Computed values

According to MS2, gallium monoarsenide (uniaxial strain ε = -3% along [001]) has an E_strain of 5.155 meV per atom and a stress along the uniaxial loading direction (positive for tension) of -2.312 GPa. At the DFT (r2SCAN) level, AgAu2CuSn2 in Cmcm, no. 63 (biaxially strained by +2.4% in the (001) plane, cell otherwise fixed) (remark: doubtful) shows an E_strain of 13.68 meV per atom. According to MACE-MPA-0 (machine-learned potential), Cd5HgS3Se3 in Cm, no. 8 ((001) in-plane biaxial strain of +3%) has an E_strain of 8.188 meV per atom and an average in-plane normal stress (+ tensile, − compressive) of 1.538 GPa. According to DFT (PBEsol), CLi in Immm, no. 71 ((001) in-plane biaxial strain of +1.2%) has an E_strain of 1.078 meV per atom and an average in-plane normal stress (+ tensile, − compressive) of 1.474 GPa. According to WC, tungstia in Pm-3m, no. 221 (biaxially strained by +1.6% in the (110) plane, cell otherwise fixed) has an E_strain of 12.55 meV per atom and an average in-plane normal stress (+ tensile, − compressive) of 8.749 GPa. According to DFT (PBE), fluorite-type PtSn2 in Fm-3m, no. 225 (biaxially strained by -2.4% in the (001) plane, cell otherwise fixed) (remark: doubtful) has an E_strain of 17.14 meV per atom. According to PET-OMat-S (machine-learned potential), zinc-blende boron monophosphide (uniaxial strain ε = -3% along [111]) has an E_strain of 13.02 meV per atom and a stress along the uniaxial loading direction (positive for tension) of -11.91 GPa. According to DFT (PBE), CdMgO6Zn4 in P3m1, no. 156 ((0001) in-plane biaxial strain of +0.8%) has an E_strain of 0.900 meV per atom and an average in-plane normal stress (+ tensile, − compressive) of 1.409 GPa. According to PET-OMAD-S (machine-learned potential), MoN in P63/mmc (+1.6% biaxial strain in the (0001) plane, other dimensions held) has an E_strain of 11.23 meV per atom and an average in-plane normal stress (+ tensile, − compressive) of 11.07 GPa. According to PET-OMAD-S+D3(BJ) (machine-learned potential), ordered Mg0.25Zn0.75Sn0.5Si0.5N2 in C2, no. 5 (+2.4% strain along [100], no Poisson relaxation) has an E_strain of 5.801 meV per atom and a stress along the uniaxial loading direction (positive for tension) of 6.522 GPa. According to EAM (force field), CoMoTi in Ima2, no. 46 ((100) in-plane biaxial strain of +1.2%) has an E_strain of 3.782 meV per atom and an average in-plane normal stress (+ tensile, − compressive) of 3.364 GPa. At the MACE-MPA-0 (machine-learned potential) level, ordered In0.5Ga0.5N in P3m1, no. 156 ((0001) in-plane biaxial strain of +1.2%) shows an E_strain of 2.907 meV per atom and an average in-plane normal stress (+ tensile, − compressive) of 2.754 GPa. At the PET-OMAD-S (machine-learned potential) level, tetragonal perovskite lead(II) titanate (+3% strain along [100], no Poisson relaxation) shows an E_strain of 7.514 meV per atom and a stress along the uniaxial loading direction (positive for tension) of 6.078 GPa. According to DFT (PBEsol), ClCsHK in P4mm, no. 99 (+2.4% strain along [001], no Poisson relaxation) has an E_strain of 0.914 meV per atom and a stress along the uniaxial loading direction (positive for tension) of 0.428 GPa. According to DFT (r2SCAN), AgCu in P4/mmm, no. 123 (uniaxial strain ε = -1.5% along [001]) (remark: doubtful: the k-mesh, or the interpolation on it, may be too coarse) has an E_strain of 0.931 meV per atom and a stress along the uniaxial loading direction (positive for tension) of -0.902 GPa. At the SevenNet-0 (machine-learned potential) level, N2TaV in P-6, no. 174 (+1.5% strain along [0001], no Poisson relaxation) shows an E_strain of 3.852 meV per atom and a stress along the uniaxial loading direction (positive for tension) of 7.483 GPa. At the DFT (r2SCAN) level, Cd3SeTe2 in P3m1 (-1% uniaxial strain along [0001]) shows an E_strain of 0.612 meV per atom and a stress along the uniaxial loading direction (positive for tension) of -0.519 GPa. According to PET-MAD-S 1.6 (machine-learned potential), ordered Ge0.5Si0.5O2 in P21, no. 4 ((001) in-plane biaxial strain of +1%) has an E_strain of 0.423 meV per atom and an average in-plane normal stress (+ tensile, − compressive) of 0.487 GPa. According to DFT (PBE), AsCa6N2Sb in Fm-3m, no. 225 ((110) in-plane biaxial strain of -1.2%) has an E_strain of 3.065 meV per atom and an average in-plane normal stress (+ tensile, − compressive) of -1.776 GPa. At the PET-MAD-S 1.6 (machine-learned potential) level, a nanosheet of copper aluminium ditelluride (+6% in-plane uniaxial strain perpendicular to the shortest lattice vector, other dimensions fixed) shows an E_strain of 19.99 meV per atom and a σ2D (uniaxial, tensile positive) of 2.453 N/m. According to DFT (LDA), ordered Hf0.5Ti0.5O2 in I-4m2, no. 119 (biaxially strained by +2.4% in the (001) plane, cell otherwise fixed) has an E_strain of 20.55 meV per atom and an average in-plane normal stress (+ tensile, − compressive) of 10.94 GPa. According to DFT (LDA), ordered Al0.5Ga1.5NP in P3m1, no. 156 ((0001) in-plane biaxial strain of +0.8%) (remark: doubtful: it includes the strain energy of another functional's geometry) has an E_strain of 4.212 meV per atom. At the PET-MAD-S 1.6+D3(BJ) (machine-learned potential) level, ordered Zn0.5Cd0.5SnO3 in R3, no. 146 (uniaxial strain ε = +3.6% along [0001]) shows an E_strain of 7.266 meV per atom and a stress along the uniaxial loading direction (positive for tension) of 5.358 GPa. At the SevenNet-l3i5 (machine-learned potential) level, Sn2Si2CGe3 in Amm2 (+1% uniaxial strain along [010]) (remark: doubtful: it relaxed to a cell whose proportions differ from the given one's by over 8%) shows an E_strain of 0.282 meV per atom and a stress along the uniaxial loading direction (positive for tension) of 0.404 GPa. At the vdW-DF2 level, BiLiO2 in P4mm, no. 99 ((100) in-plane biaxial strain of +1.5%) (remark: doubtful: the cell's symmetry or starting geometry may have kept it from a lower structure) shows an E_strain of -0.381 meV per atom and an average in-plane normal stress (+ tensile, − compressive) of -0.178 GPa. At the rigid-ion Morse (force field) level, ordered Mg0.25Zn0.75O in P3m1, no. 156 ((0001) in-plane biaxial strain of +2.4%) shows an E_strain of 5.853 meV per atom and an average in-plane normal stress (+ tensile, − compressive) of 2.840 GPa. At the MACE-MPA-0 (machine-learned potential) level, PdPtSe2Te2 in Pm, no. 6 (uniaxial strain ε = +2.4% along [010]) shows an E_strain of 3.310 meV per atom and a stress along the uniaxial loading direction (positive for tension) of 1.923 GPa. At the PET-OMat-S (machine-learned potential) level, ordered GaTe0.5S0.5 in Ima2, no. 46 (biaxially strained by +1.5% in the (001) plane, cell otherwise fixed) shows an E_strain of 2.290 meV per atom and an average in-plane normal stress (+ tensile, − compressive) of 0.878 GPa. According to SCAN, a nanosheet of ordered WS0.5Se1.5 (isotropic in-plane strain of +1%) has an E_strain of 3.197 meV per atom and an average in-plane stress (tensile positive) of 1.676 N/m. At the MACE-MPA-0 (machine-learned potential) level, 10H-zinc monosulfide ((0001) in-plane biaxial strain of +0.8%) shows an E_strain of 1.194 meV per atom and an average in-plane normal stress (+ tensile, − compressive) of 1.162 GPa. At the PBE+D3 level, wurtzite gallium(III) antimonide (uniaxial strain ε = +2.4% along [11-20]) shows an E_strain of 3.982 meV per atom and a stress along the uniaxial loading direction (positive for tension) of 1.781 GPa. According to PET-MAD-S 1.6 (machine-learned potential), WMoO6 in P21 (-3% biaxial strain in the (001) plane, other dimensions held) has an E_strain of 14.38 meV per atom and an average in-plane normal stress (+ tensile, − compressive) of -6.287 GPa.